First-principles data

When K7Fe2F11 (Cmmm) is calculated with r2SCAN+U, the V/N is 17.5 Å3/atom.
When UAlSi (uranium aluminum silicide) (I-4m2, #119) is calculated with r2SCAN, the V/N is 20.6 Å3/atom.
When Cs2KCrCl6 (Fm-3m) is calculated with r2SCAN+U+rVV10, the V/N is 29.5 Å3/atom.
When Ba2AgWO6 (barium silver tungsten oxide) (C2/m, #12) is calculated with r2SCAN, the V/N is 14.6 Å3/atom.